{"formula": "Sc4B7C", "sg": "Pmm2", "case": "middle pair", "xc": "HISS", "remark": "doubtful: it includes the strain energy of another functional's geometry", "energy of the pair relative to the two isolated defects [eV]": 0.131}
{"formula": "GaMnNiV", "sg": "F-43m, No. 216", "xc": "r²SCAN", "electronic DOS in a window of about ±0.4 eV centered on the Fermi energy [states/eV per atom]": 0.886}
{"formula": "ScAgGe", "sg": "P-6m2", "case": "Ga substituting for Ge, 1 in 12", "xc": "HSE12s", "electronic DOS in a window of about ±0.4 eV centered on the Fermi energy [states/eV per atom]": 0.199}
{"formula": "FeNb14W", "sg": "P4/mmm, No. 123", "case": "neutral Fe antisite on the Nb site (Fe_Nb) (site 2 of 5), 32-atom simulation cell", "xc": "r²SCAN", "avg. 1NN radial relaxation around the defect (+ outward, − inward) [angstrom]": -0.072, "largest displacement magnitude among host-lattice atoms [angstrom]": 0.072}
{"formula": "HfNb2Sn", "sg": "P21/m, No. 11", "case": "(100) surface plane, 4.2 Å slab", "xc": "r²SCAN", "surface energy σ [J/m^2]": 1.97}
{"formula": "Zr3Fe2Ir", "sg": "P4/mmm", "case": "(110) surface, 4.5 Å film", "xc": "LDA", "remark": "doubtful: it includes the strain energy of another functional's geometry", "surface energy σ [J/m^2]": 2.17}
{"formula": "Al2BaGe2La", "sg": "P-3m1, No. 164", "case": "neutral Al vacancy (V_Al), 54-atom simulation cell", "xc": "HISS", "remark": "doubtful: the cells may differ in a second way, such as a distortion that only some of them made, so their differences needn't come from the stated change", "electronic DOS in a window of about ±0.4 eV centered on the Fermi energy [states/eV per atom]": 0.350}
{"formula": "MoN3Y", "sg": "Ama2, No. 40", "case": "(100) surface plane, 11.2 Å slab", "xc": "r2SCAN+SOC", "theoretical bandgap energy [eV]": 1.75}
{"formula": "PbFCl-type CaHCl", "sg": "P4/nmm", "case": "neutral Ca vacancy, 48-atom cell", "xc": "r²SCAN", "total magnetic moment per cell [μ_B]": 2, "max. atomic spin moment ms [μ_B]": 0.247}
{"formula": "Hf4OsRuTi2", "sg": "P4/mmm, No. 123", "xc": "LDA", "theoretical bandgap energy [eV]": 0.00}
{"formula": "As3Ga4P", "sg": "P3m1, No. 156", "case": "neutral Ga vacancy (V_Ga) (site 4 of 8), 48-atom simulation cell", "xc": "r²SCAN", "avg. 1NN radial relaxation around the defect (+ outward, − inward) [angstrom]": -0.067, "largest displacement magnitude among host-lattice atoms [angstrom]": 0.133}
{"formula": "CoGa2", "sg": "Cmcm, No. 63", "case": "(001) surface plane, 12.1 Å slab", "xc": "HISS", "workfunction [eV]": 4.13}
{"formula": "Ge2Pd6Sb", "sg": "P-62m, No. 189", "case": "(10-10) surface plane, 6.2 Å slab", "xc": "HSE06", "remark": "doubtful: it includes the strain energy of another functional's geometry", "surface energy σ [J/m^2]": 1.33}
{"formula": "CaFeIrP2", "sg": "I-4m2, No. 119", "case": "(100) surface plane, 5.8 Å slab", "xc": "PBEsol+DMFT", "remark": "doubtful: the cells may differ in a second way, such as a distortion that only some of them made, so their differences needn't come from the stated change", "max. long-lived d moment (PM state) [μ_B]": 0.596, "maximum instantaneous local moment of a d shell [μ_B]": 1.796, "quasiparticle mass enhancement 1/Z": 1.413}
{"formula": "C3Ge8Si5", "sg": "Cm, No. 8", "case": "As-for-Si substitution (As_Si) (site 1 of 5), 1 out of 15", "xc": "r2SCAN+SOC", "remark": "doubtful: it includes the strain energy of another functional's geometry", "energy of substitution [eV]": 0.56}
{"formula": "C40 niobium disilicide", "sg": "P6422, No. 181", "case": "(11-20) surface plane, 6.4 Å slab", "xc": "LDA", "remark": "doubtful", "electronic DOS in a window of about ±0.2 eV centered on the Fermi energy [states/eV per atom]": 0.457}
{"formula": "Sc3Ru4Si", "sg": "P4/mmm", "xc": "r²SCAN", "lattice parameter along the a axis [angstrom]": 3.119, "length of lattice vector c [angstrom]": 12.58}
{"formula": "GaInSe3", "sg": "Cc, No. 9", "case": "(010) surface plane, 6.0 Å slab", "xc": "PET-OMAD-S (machine-learned potential)", "surface energy σ [J/m^2]": 0.31}
{"formula": "SrCaAl4O8", "sg": "Imm2", "case": "neutral O vacancy (site 3 of 3), 42-atom cell, from the pure elements", "xc": "MS1", "remark": "doubtful: it includes the strain energy of another functional's geometry", "formation energy E_f [eV]": 6.22}
{"formula": "TiCl2 (titanium dichloride)", "sg": "R3m, No. 160", "case": "two-dimensional structure, number of layers: 1", "xc": "rVV10", "electron affinity (EA) [eV]": 3.57}
{"formula": "MgP3Rh4Y2", "sg": "C222, No. 21", "case": "Hf-for-Y substitution (Hf_Y), 1 out of 6", "xc": "r2SCAN+SOC", "electronic DOS in a window of about ±0.4 eV centered on the Fermi energy [states/eV per atom]": 0.419}
{"formula": "Ba3O9W2", "sg": "R-3c, No. 167", "case": "Na-for-Ba substitution (Na_Ba), 1 out of 6", "xc": "HSE06", "theoretical largest gap near EF [eV]": 3.184, "theoretical HOMO-LUMO energy gap ΔEHL [eV]": 2.053, "total magnetic moment per cell [μ_B]": 1, "max. atomic spin moment ms [μ_B]": 0.752}
{"formula": "Ge2NdRu2", "sg": "I4/mmm, No. 139", "case": "(100) surface plane, 6.3 Å slab", "xc": "MACE-MPA-0 (machine-learned potential)", "surface energy σ [J/m^2]": 1.66}
{"formula": "BiFr3", "sg": "Fm-3m, No. 225", "case": "Ge-for-Bi substitution (Ge_Bi), 1 out of 8", "xc": "r²SCAN", "energy of substitution [eV]": 2.53}
{"formula": "SSe15Ta4Zr4", "sg": "P3m1, No. 156", "xc": "vdW-DF3-opt1", "electronic DOS in a window of about ±0.4 eV centered on the Fermi energy [states/eV per atom]": 0.390}
{"formula": "CoGeTi", "sg": "P31m, No. 157", "case": "Cd-for-Ti substitution (Cd_Ti), 1 out of 9", "xc": "WC", "electronic DOS in a window of about ±0.4 eV centered on the Fermi energy [states/eV per atom]": 0.795, "total magnetic moment per cell [μ_B]": 0.011, "max. atomic spin moment ms [μ_B]": 0.006}
{"formula": "Bi3Ga4P", "sg": "P-43m, No. 215", "xc": "r²SCAN", "bulk elastic modulus [GPa]": 50}
{"formula": "STeTl4", "sg": "P-1, No. 2", "xc": "r²SCAN", "bulk elastic modulus [GPa]": 17}
{"formula": "BaMgCu", "sg": "P4/nmm", "case": "neutral Mg vacancy, 24-atom cell, from the pure elements", "xc": "r²SCAN", "formation energy E_f [eV]": 1.15}
{"formula": "CuAsSe2", "case": "(100) film, about 8 Å thick (on the ordered crystal's own axes), with Bi for the outermost As", "xc": "LDA", "ionization energy [eV]": 4.57}
{"formula": "AgFeY3", "case": "(010) surface slab, thickness ≈ 8 Å, indices referred to the ordered cell, Zn substituted for the outermost Ag", "xc": "HSE06", "workfunction [eV]": 2.87}
{"formula": "CoAsS (cobalt sulfarsenide)", "sg": "Pmn21, No. 31", "xc": "PBEsol", "electronic DOS in a window of about ±0.4 eV centered on the Fermi energy [states/eV per atom]": 0.164}